Simulation summary

an isolated neutral Se–Ag atom pair (most stable electronic state found, E = 0 for the dissociated atoms) was studied in scalar-relativistic MP2 (remark: not checked against measurements), where its interaction energy (0.45 Å apart) equals 3289.4 eV, its interaction energy (0.5 Å apart) equals 2340.6 eV, its interaction energy (0.6 Å apart) equals 1281.6 eV, its interaction energy (0.7 Å apart) equals 762.4 eV, its interaction energy (0.8 Å apart) equals 470.1 eV and its interaction energy (0.9 Å apart) equals 290.0 eV. Within scalar-relativistic MP2, an isolated neutral Ga–Kr atom pair (most stable electronic state found, E = 0 for the dissociated atoms) (remark: not checked against measurements) is found to have an interaction energy (0.8 Å apart) of 329.6 eV, an interaction energy (0.9 Å apart) of 201.4 eV, an interaction energy (1 Å apart) of 129.3 eV, an interaction energy (1.1 Å apart) of 85.75 eV, an interaction energy (1.2 Å apart) of 57.96 eV and an interaction energy (1.3 Å apart) of 39.56 eV. an isolated neutral Fe–Lu atom pair (most stable electronic state found, E = 0 for the dissociated atoms) was studied in scalar-relativistic CCSD(T) (remark: not checked against measurements), where its interaction energy (1.1 Å apart) equals 69.53 eV, its interaction energy (1.2 Å apart) equals 40.83 eV and its interaction energy (1.3 Å apart) equals 23.56 eV. an isolated neutral K–Hf atom pair (most stable electronic state found, E = 0 for the dissociated atoms) was studied in scalar-relativistic ωB97M-V (remark: not checked against measurements), where its interaction energy (0.3 Å apart) equals 7896.2 eV, its interaction energy (0.35 Å apart) equals 5264.5 eV, its interaction energy (0.4 Å apart) equals 3627.2 eV, its interaction energy (0.45 Å apart) equals 2538.9 eV, its interaction energy (0.5 Å apart) equals 1812.9 eV and its interaction energy (0.6 Å apart) equals 993.6 eV. an isolated neutral Cr–Zr atom pair (most stable electronic state found, E = 0 for the dissociated atoms) was studied in scalar-relativistic ωB97M-V (remark: not checked against measurements), where its interaction energy (0.6 Å apart) equals 902.4 eV, its interaction energy (0.7 Å apart) equals 525.8 eV, its interaction energy (0.8 Å apart) equals 299.0 eV, its interaction energy (0.9 Å apart) equals 172.0 eV, its interaction energy (1 Å apart) equals 101.0 eV and its interaction energy (1.1 Å apart) equals 59.81 eV. an isolated neutral H–Co atom pair (most stable electronic state found, E = 0 for the dissociated atoms) was studied in scalar-relativistic Hartree-Fock (remark: not checked against measurements), where its interaction energy (0.25 Å apart) equals 399.3 eV, its interaction energy (0.3 Å apart) equals 259.2 eV, its interaction energy (0.35 Å apart) equals 173.7 eV, its interaction energy (0.4 Å apart) equals 119.5 eV, its interaction energy (0.45 Å apart) equals 84.39 eV and its interaction energy (0.5 Å apart) equals 61.01 eV. an isolated neutral As–Rb atom pair (most stable electronic state found, E = 0 for the dissociated atoms) was studied in scalar-relativistic PBE0 (remark: not checked against measurements), where its interaction energy (1.3 Å apart) equals 47.19 eV, its interaction energy (1.4 Å apart) equals 31.82 eV, its interaction energy (1.5 Å apart) equals 21.50 eV, its interaction energy (1.6 Å apart) equals 14.57 eV, its interaction energy (1.8 Å apart) equals 6.767 eV and its interaction energy (2 Å apart) equals 3.183 eV. Within scalar-relativistic LDA, an isolated pair of neutral Co and Y atoms (lowest electronic state found, relative to the separate atoms) (remark: not checked against measurements) is found to have an interaction energy (0.6 Å apart) of 943.8 eV, an interaction energy (0.7 Å apart) of 525.4 eV, an interaction energy (0.8 Å apart) of 288.7 eV, an interaction energy (0.9 Å apart) of 163.1 eV, an interaction energy (1 Å apart) of 93.95 eV and an interaction energy (1.1 Å apart) of 53.79 eV.